DFT results

Crystal & System & Theory & Remark & Result \\
\hline
Si$_3$N$_4$ with an amorphous structure & reaction Si-N + NH3 → Si-NH2 + H-N of one molecule with one Si-N bond, at one 1.65 Å bond selected for low transition-state and product energies, attacked Si coordinated by 4 N, leaving N by 3 Si, Si–N–Si angles of 118° and 132° to the breaking bond & PBE0-D3(BJ) on r²SCAN+rVV10 geometries & barely checked against measurements; a learned potential made the glass; probably about 0.2 eV too low, to judge by coupled cluster on molecules; the attacked bond doesn't fully break & transition-state energy relative to the gas-phase molecule and pristine glass 0.41 eV; E$_{act}$ with respect to the molecule's most favorable state next to the bond 1.32 eV \\
amorphous SiO2 of ordinary density, built by bond switching & reaction Si-O + H2O → Si-OH + H-O of one molecule with one Si-O bond, at one 1.62 Å bond picked as typical, with the attacked Si bonded to 4 O, and the leaving O to 2 Si at an angle of 157° to the bond & PBE0-D3(BJ) on r²SCAN+rVV10 geometries & barely checked against measurements; the glass is a bond-switching model; probably about 0.2 eV too low, to judge by coupled cluster on molecules & transition-state energy relative to the gas-phase molecule and pristine glass 1.69 eV; E$_{act}$ with respect to the molecule's most favorable state next to the bond 1.99 eV \\
bare tungsten(110) & reaction WCl5 → WCl4* + Cl* at a full inhibitor layer of bis(dimethylamino)dimethylsilane (bound by SiMe2(NMe2)2 → SiC4H12N* + C2H6N*; 1.3 per nm²), less one molecule per cell,, supercell area of 1.48 nm² & r²SCAN+rVV10 & not checked against measurements; from a constrained structure, not a true saddle & ΔE$_{TS}$ (vs. separated reactants) -6.44 eV \\
a-HfO$_2$ (6.7 OH/nm²) & reaction [C4H10O3P]H* + HfI4 → [C4H10O3P]HfI3* + HI at a full inhibitor layer of butylphosphonic acid (bound by BuPO3H2 + OH* → PC4H10O3* + H2O; 3.3 per nm²), supercell area of 1.19 nm² & HSE06-D3(BJ)//r²SCAN+rVV10 & not checked against measurements; one patch of a glass that a learned potential made; the top may be a constrained point on the way into the layer & ΔE$_{TS}$ (vs. separated reactants) -0.69 eV \\